Simulation summary

transition-state theory on optB88-vdW//r2SCAN+rVV10 run on methylated a-SiO2 slab modeling SiOCH, bearing 2.8 Si-CH3 groups and 1.4 OH groups per nm², bis(diethylamino)silane adsorbed on a full inhibitor layer of (dimethylamino)trimethylsilane (bound by SiMe3(NMe2) + H* → SiC3H9* + C2H7N; 0.7 per nm²), 1.45 nm² supercell (remark: not checked against measurements; one patch of a glass that a learned potential made; the slab may have a lower form; with estimated vibrations) finished: Arrhenius activation energy of molecular desorption at 250 °C = 0.96 eV, log10 of the first-order rate constant for molecular desorption in s⁻¹ at 150 °C = 7.4, log10 of the first-order rate constant for molecular desorption in s⁻¹ at 250 °C = 9.6, log10 of the first-order rate constant for molecular desorption in s⁻¹ at 350 °C = 11.1